Simulation summary

| Compound | Space group | measured | Functional | Result |
|---|---|---|---|---|
| GdCrTeO₆ | P3̄1c | - | r2SCAN+U | energy above hull 0.0 meV/atom; density 6.35 g/cm³; formation energy with spin-orbit coupling -2.369 eV/atom |
| Tl₄SiS₄ | Cc | Tl4SiS4 (monoclinic): density 6.59 g/cm³ (calculated from lattice parameters, X-ray) | r2SCAN+rVV10 | energy above hull 0.0 meV/atom; cohesive energy 3.57 eV/atom; density 6.67 g/cm³; formation energy with spin-orbit coupling -0.565 eV/atom |